Calculated properties

formula; symmetry; system; method; remark; result
orthorhombic Ga6InP2As5; Imm2; Ge substituting for Ga (GeGa) (site 5 of 6), 1 of 12 replaced; HSE; -; "calculated widest gap near the Fermi level 0.882 eV; calculated gap between filled and empty levels 0.000 eV"
trigonal GaSrNaF6; P312; neutral O interstitial defect (O_i), supercell size: 27 atoms, reference: pure elements; r2SCAN+D4; -; formation energy 2.4 eV
monoclinic ZnCd2S2Te(010) surface; Cm; t_film = 8.3 Å; BEEF-vdW; -; calculated band gap 1.8 eV
fluorite-type MgF2; -; -; HLE16; -; electron effective mass 0.63 m_e
hexagonal GaCuNb4C2(11-20) surface; P-6m2; t_film = 7.8 Å; r²SCAN; -; density of states within about 0.2 eV of the Fermi level 0.558 states/eV per atom
L12 SnPt3(111) surface; -; t_film = 4.6 Å; r²SCAN; -; "mean distance to the nearest neighbour 2.780 Å; distance between the film's outermost nuclei 2.605 Å; shortest distance between two atoms 2.755 Å"
MgPtO3; R3c; (11-20) surface, 5.2 Å film; BEEF-vdW; -; electron affinity 6.3 eV
Sr2CuO3; Immm; Bi substituting for Sr, 1 in 10; HSE; -; density of states within about 0.4 eV of the Fermi level 0.123 states/eV per atom
trigonal Al5InAsSb5; P3m1; Pb substituting for Al (PbAl) (site 1 of 5), 1 of 20 replaced; r²SCAN; doubtful: the moment doesn't fit the electron count, so bands are partly filled on this k-mesh; calculated gap between filled and empty levels 0.000 eV
monoclinic AlSr2GeP(010) surface; P21/m; t_film = 8.5 Å; DFT-LDA; -; electron affinity 2.4 eV
monoclinic Al7GeC4O4; Cm; closely spaced impurity pair; r²SCAN; -; shortest distance between the two Ge atoms 2.741 Å
ZrSe2Br2; P-1; sheet, 1 layer; HSEsol; -; calculated smallest direct gap 2.305 eV
W2S3Te; Cm; sheet, 2 layers; DFT-LDA; doubtful; electron affinity 5.4 eV
tetragonal RhV8; I4/mmm; Hf substituting for vanadium (Hf_V) (next to 8 V), 1 of 24 replaced; SevenNet-l3i5 (machine-learned potential); -; substitution energy 0.1 eV
tetragonal Nb4N5(110) surface; I4/m; t_film = 14.5 Å; r2SCAN+SOC; -; work function 3.4 eV
tetragonal Fe2BaSi2; I4/mmm; -; GGA-PBEsol; -; density of states within about 0.2 eV of the Fermi level 0.793 states/eV per atom